First-principles data

conversion of adsorbed CH3C(C)CHC(CH3)CH2O and adsorbed oxygen into adsorbed CH3C(C)CHC(CH3)CHO and adsorbed OH on Ru(0001) / rev-vdW-DF2 / C–H distance in the transition state, breaking bond: 1.58 Å / H-O bond length in the transition state (forming bond): 1.11 Å / magnitude of the imaginary frequency at the transition state in the rigid-slab approximation: 1048 1/cm / q_Bader(ads) at the TS: -1.71 e / ZPE correction to E_a,fwd: -0.18 eV